Calculated properties

formula, symmetry, system, theory, density of states within about 0.4 eV of the Fermi level [states/eV per atom]
Sc3Te4 (scandium telluride), Cmmm, -, LDA, 0.414
MgScZr2C (magnesium scandium zirconium carbide), P4/mmm, "O substituting for C, 1 in every 6 substituted", HSE06, 0.394
Y4N3 (yttrium nitride), I4/mmm, -, r2SCAN, 0.332
Sn5Ge6C, Cm, -, r2SCAN+D3(BJ)-ATM, 0.109